First-principles data

DFT-HSE06 gives rhombohedral elemental phosphorus (DFT-r2SCAN optimised crystal structure) (remark: without dispersion, so weakly bound layers or chains may lie too far apart) a ballistic conductance per unit area across the (0001) plane of 0.133 ×10¹⁵ S/m², a ballistic conductance per unit area across the (10-10) plane of 0.154 ×10¹⁵ S/m², a ballistic conductance per unit area across the (11-20) plane of 0.158 ×10¹⁵ S/m² and a ballistic conductance per unit area across the (10-11) plane of 0.156 ×10¹⁵ S/m².
ωB97X-D3(BJ) predicts that gaseous RuCl2(CO)3⁺ (doublet, cation of: tricarbonyldichlororuthenium) has a Ru(center)–Cl(ligand) distance of 2.238 Å, a shortest center-to-ligand Ru-C distance of 1.863 Å, a longest centre–ligand distance r_max(Ru–C) of 2.062 Å, a smallest angle between two Ru–C bonds at the same Ru atom of 87 deg, a largest C–Ru–C bond angle of 178 deg and a smallest angle subtended at ruthenium by its carbon and chlorine neighbours of 90 deg.
binary-encounter-Bethe (BEB) theory on Hartree-Fock orbitals with an ωB97M-V threshold gives gaseous TaMeCl3 (name: trichloro(methyl)tantalum) (remark: not checked against measurements; Hartree-Fock's electronic state may differ from DFT's) a maximum total electron-impact ionization cross section of 16.1 Å² and an electron kinetic energy at the ionisation cross-section peak (E_peak) of 72 eV.
rev-vdW-DF2 predicts that the surface reaction Pt(CH2CHCH2)* → Pt(CH2CHCH)* + H* on the Si-terminated PtSi(011) surface (axes b < a < c) (remark: this method puts whole depositions too far uphill) has a surface reaction energy ΔE, each adsorbate in its own cell of -0.09 eV.
rev-vdW-DF2 predicts that W(CH2)* → W* + CH2* on the W(110) surface (remark: this method missed its lab check) has an activation energy (Ea) relative to the adsorbed reactant state of 0.22 eV.
HSE06 on r2SCAN geometries predicts that an In atom (neighbours O at 2.07, 2.16, 2.21 and 2.21 Å; nearest metal In at 3.08 Å; 1.99 Å from the defect) with the most spin in its sphere at an O vacancy (charge +1; the missing O was bonded to 3 In and 1 Ga; nearest metals In at 2.0 Å, In at 2.1 Å, In at 2.4 Å, Ga at 2.4 Å and Ga at 2.9 Å) in non-crystalline InGaZnO4 (remark: not checked against measurements; a learned potential made the glass; this method's Ga and In couplings were 30 to 70% too small in two measured radicals; the isotropic part lacks core polarization; this form is never the stable one in HSE06) has an isotropic hyperfine interaction with the indium-115 nucleus of 4599 MHz, a smallest-magnitude principal value of the ¹¹⁵In hyperfine tensor of 4497 MHz, a ¹¹⁵In HFCC (intermediate-magnitude principal component) of 4502 MHz and an A_max(¹¹⁵In) (hyperfine principal value of largest magnitude) of 4799 MHz.
transition-state theory on rev-vdW-DF2//r2SCAN+rVV10 gives the reaction Ru(CO)3(tmm·H)* + H2 → RuH(CO)3(tmm·H)* + H* (with that H on an atom that held the fragment) on OH-terminated a-SiO2 (4.1 groups/nm²) following O–H* + Ru(tmm)(CO)3(g) → O–Ru(CO)3(tmm·H)* (1.45 nm² periodic slab, gas held at 10 Pa) (remark: not checked against measurements; a by-product's leaving isn't counted; a product has no bond to the surface, and might desorb; one patch of a glass that a learned potential made; other bonds change too; the product can fall back, so it assumes a further step that takes 1 s; the slab has a lower form; with estimated vibrations) a log10 of net reaction events per site per second at 150 °C, disregarding competing reactions of -12.2, a log10 of net reaction events per site per second at 250 °C, disregarding competing reactions of -9.3, a log10 of net reaction events per site per second at 350 °C, disregarding competing reactions of -8.5 and a log10 of net reaction events per site per second at 450 °C, disregarding competing reactions of -8.9.
ωB97M-V//ωB97X-D3(BJ) gives the reaction of ScBr3 with SiH4 to form Sc(SiH3)Br2 and HBr in the gas phase (remark: not checked against measurements) an enthalpy of reaction at 298 K of 221.0 kJ mol⁻¹, a Gibbs free energy of reaction at 100 °C and 1 bar of 210.6 kJ mol⁻¹, a Gibbs free energy of reaction at 200 °C and 1 bar of 207.8 kJ mol⁻¹, a Gibbs free energy of reaction at 300 °C and 1 bar of 204.9 kJ mol⁻¹ and a Gibbs free energy of reaction at 400 °C and 1 bar of 201.9 kJ mol⁻¹.
rev-vdW-DF2 gives atomic bromine overlayer on the molybdenum (110) surface (periodic surface cell of 1.12 square nanometres) a work function Φ at 5.3 nm⁻² of 4.43 eV, an average Bader charge per adsorbate at a coverage of 5.3 nm⁻² of -0.50 e, a work function Φ at 6.2 nm⁻² of 4.38 eV, an average Bader charge per adsorbate at a coverage of 6.2 nm⁻² of -0.49 e, a work function Φ at 7.1 nm⁻² of 4.40 eV and an average Bader charge per adsorbate at a coverage of 7.1 nm⁻² of -0.48 e.
rev-vdW-DF2 with HSE06 band edges gives Pd on Zr's site in ZrO2 (P42/nmc) (with the pure elements as reservoirs) (remark: not checked against measurements) a defect formation energy at mid-gap of 10.47 eV and a defect charge state q (EF at midgap) of -2 e.
r2SCAN on HSE06 geometries predicts that the aluminum vacancy in theta-aluminium oxide (charge -2, spin 1/2, on the Al site with 4 O at a mean 1.77 Å, about Cs symmetry, nucleus: Al with 6 O at 1.80 to 2.09 Å, part of the defect, 6.34 Å from the atom with the most spin) has an e²qQ/h of ²⁷Al of -11.6 MHz and a Voronoi spin population of the atom of 0.000 electrons.
PBEsol ΔSCF on r2SCAN+rVV10 geometries gives a Si atom (in SiH3; bonded to 3 H, and to Si of the surface) of reacted SiH3(NEt2) (split into SiH3 (on Si) and C4H10N (on Si)) on p(2×2) asymmetric-dimer reconstruction of clean Si(100) (surface coverage 0.85 nm⁻²) (remark: its lab check passed, but had no case like this; other products may be lower) an EB(Si 2p3/2) (adsorbate-free surface E_vac = 0, calibrated to one experimental line) of 104.94 eV and a ΔBE(Si 2p3/2) vs. the substrate peak of 0.60 eV.
rev-vdW-DF2 predicts that CH2C* → CHC* + H* on Rh(111) precovered with 6.0 CO/nm² (periodic surface cell of 1.01 square nanometres) (remark: not checked against measurements) has a surface reaction energy ΔE, each adsorbate in its own cell of 0.59 eV.
DFT-HSE06 gives carbon replacing oxygen in zinc monoxide (energetically preferred configuration in each charge state) (remark: not checked against measurements) a lowest principal elastic dipole moment at charge -1 and EF = Ev (positive sign: defect expands the lattice) of 0.1 eV, an intermediate principal component of the defect elastic dipole in charge state -1, Fermi energy at the valence-band maximum, positive for a defect that expands the host of 4.0 eV and a maximum eigenvalue of the elastic dipole tensor Pij for q = -1 and EF = E_VBM (positive = expansive) of 4.1 eV.
LAK on r2SCAN+rVV10 geometries predicts that P-doped 2H-MoS2 (P63/mmc) with 2.08% of S sites substituted (7.7×10²⁰ cm⁻³) (layered bulk, neutral dopants in a periodic supercell, undoped r2SCAN+rVV10 lattice parameters, without SOC) (remark: not checked against measurements) has a doped-to-undoped band velocity ratio at the Fermi surface, corrected for supercell band folding of 0.96, an unfolded-band spectral weight at kF of 84 %, a P contribution to the band at the Fermi level of 5.9 % and a Fermi-surface band character from the original atom on the dopant site, before substitution of 0.6 %.
rev-vdW-DF2 predicts that subsurface interstitial N under the Si-terminated NiSi2(111) surface (2.0 N atoms/nm², most stable site 2.58 to 5.16 Å deep) (remark: this method missed its lab check on pure metals; a whole plane shifted sideways, so it may depend on the slab's size) has an absorption energy of N relative to NH3(g) − 3/2 H2(g) (negative = exothermic) of 2.06 eV and an E_rel with respect to N_ads of 0.65 eV.
r2SCAN on r2SCAN+rVV10 geometries predicts that a Cl atom (bonded to Ti, and to Ni of the surface) of intact adsorbed TiCl4 on bare NiSi(010), in the setting Pnma, whose b is the shortest axis (coverage 0.89 per nm²) (remark: the thin slab distorts; the surface is metastable, as it has a lower form; may be in another magnetic state; at best metastable, as a reacted form is lower) has a Bader atomic charge q(Cl) in the electronic ground state of -0.59 e, a Q_Bader of Cl (final state, incl. core-hole charge) of -0.04 e and an extra electrons in the adsorbate's Bader volumes with the core hole relative to the ground state (overestimate of charge transfer) of 0.72.
DFT-PBEsol predicts that the tetragonal polymorph of HfO2 (P42/nmc) with titanium replacing 6.25% of the host cations (cell and ions relaxed to zero stress, single Hf30Ti2O64 SQS cell) (remark: the same calculation in r2SCAN+rVV10 missed its lab check) has an energy relative to the polar orthorhombic Pca2_1 phase of 57.5 meV per formula unit.
r2SCAN+rVV10 predicts that Be-substituted polar orthorhombic HfO2 with Be on 6.25% of cation sites and 3.12% of the O sites vacant to compensate it (unstressed, one Hf30Be2O62 SQS, uniform polarization inversion, polar → tetragonal → reversed polar) (remark: this method missed its lab check; the tetragonal structure is distorted; real films switch at far lower fields) has an intrinsic coercive field for forward switching, from the steepest slope of the energy path of 35.2 MV/cm and an intrinsic Ec from the steepest slope of the path (backward) of 15.0 MV/cm.
RPBE//rev-vdW-DF2 gives the H-transfer step from adsorbed CH3CHO to the Cu(111) surface, CH3CHO* → CH2CHO* + H* (remark: the reactant is unbound in this method, so this means little) an activation energy (Ea) relative to the adsorbed reactant state of 1.48 eV.
PW6B95-D3(BJ)//ωB97X-D3(BJ) predicts that the gas-phase protolysis MoH2Cp2 + HCOOH → MoH2(HCOO)Cp + CpH (remark: the same calculation in ωB97M-V missed its lab check on activation energies) has an activation enthalpy at 298 K relative to the separated reactants on the triplet surface of 207.8 kJ mol⁻¹.
r2SCAN+rVV10 predicts that initially bare Pd(110), after adsorbing 14.0 Cl per nm² (0.86 nm² cell) (remark: a rebuilt layer, which a real surface needn't reach; its electronic state is in doubt; r2SCAN+rVV10's magnetism here may be an artefact) has an avg. Bader partial charge prior to modification, surface Pd binding 1 added Cl of 0.00 e, an average Bader charge on surface Pd atoms with 1 added Cl, after surface modification of 0.12 e, a mean interatomic distance, prior to modification, along the Pd–Pd back bonds that stay intact, for surface Pd binding 1 added Cl of 2.753 Å and an average length of the unbroken Pd–Pd back bonds after surface modification, for surface Pd atoms with 1 added Cl attached of 2.761 Å.
DFT-r2SCAN gives an In atom (bonded to 6 O at 2.09 to 2.41 Å) in amorphous multicomponent oxide with In, Ga and Zn cations in a mole ratio of 2:1:1 (defect-free, melt-quenched sample 3) (remark: such values missed their lab check, which had only other elements; a learned potential made the glass; the sign means little, as η is near 1) an indium-115 quadrupolar coupling C_Q of -188 MHz and a η (EFG) of 0.93.
r2SCAN+rVV10//rev-vdW-DF2 gives the reaction SiH2CH3* → CH3* + SiH2* on Si-terminated hexagonal MoSi2(10-11) (remark: not checked against measurements) a surface reaction energy ΔE, each adsorbate in its own cell of -0.20 eV.